Simulation summary

| crystal | space group | system | method | result |
|---|---|---|---|---|
| TiMoSiGe | P-6m2 | 4 + 4 superlattice | DFT (LDA) | D(E) averaged from about 0.4 eV below to about 0.4 eV above EF 0.635 states/eV per atom |
| hexagonal antiperovskite Ba3NBi | - | - | PBE+D4 | ΔEf -0.87 eV atom⁻¹ |
| LiCdB2 | P-6m2 | 1 + 1 superlattice | WC | D(E) averaged from about 0.4 eV below to about 0.4 eV above EF 0.247 states/eV per atom |
| PdBrCl | Cc | 1 + 1 superlattice | DFT (LDA) | cell volume per atom 22.6 A^3/atom |
| SnSeTe | - | two-dimensional crystal, two layers, parallel, Te over Te | LDA (VWN) | D(E) averaged from about 0.2 eV below to about 0.2 eV above EF 0.354 states/eV per atom |
| ScAu3 | P63/mmc | - | DFT (PBE) | cell volume per atom 18.4 A^3/atom |
| PtSSe | - | sheet, two layers, parallel, Se over Se | r²SCAN+rVV10 | bilayer E_bind per unit area 0.324 J m-2 |
| NiPdGeSi | Pm | 2 + 2 superlattice | DFT (r2SCAN) | calculated band gap 0.00 eV |